Cr₆Ge₆Nb (P6/mmm, #191) by SOGGA => formation energy -0.21 eV per atom
BaLaNS (Pca21) by r2SCAN+D4 (remark: doubtful: it includes the strain energy of another functional's geometry) => formation energy -1.95 eV per atom
Cu₆Nb₂NiTi (P4mm, #99) by LDA => formation energy 0.00 eV per atom
tin ditelluride (P6̄m2, #187) by PBEsol (remark: doubtful: it includes the strain energy of another functional's geometry) => formation energy -0.05 eV per atom